First-principles data

formula	case	method	remark	result
hydroxylated m-ZrO2(-111) with 4.5 × 10¹⁴ bridging OH/cm²	reaction O-H* + Ru(tmm)(CO)3 → O-Ru(CO)3(tmm·H)* (Ru(tmm)(CO)3 = tricarbonyl(trimethylenemethane)ruthenium) at a full inhibitor layer of (dimethylamino)trimethylsilane (bound by SiMe3(NMe2) + H* → SiC3H9* + C2H7N; 3.0 per nm²), 1.33 nm² cell	optB88-vdW//r²SCAN+rVV10	not checked against measurements; from a constrained structure, not a true saddle	ΔE‡ relative to the separated reactants 3.67 eV; reaction barrier from the adsorbed state 4.25 eV; shift of the transition-state energy by the inhibitor, inhibited less uninhibited surface, each at its best site 3.54 eV
α-cristobalite SiO2(101) with 4.9 single silanols per nm²	C atom (bonded to 3 H and C; one of 3 alike) of intact adsorbed AlEt3, coverage 0.61 per nm²	HSE06 ΔSCF on r²SCAN+rVV10 geometries	its lab check passed, but had no case like this	C 1s core ionization energy (relative to the vacuum level of the surface with no adsorbate, calibrated using one experimental peak) 289.44 eV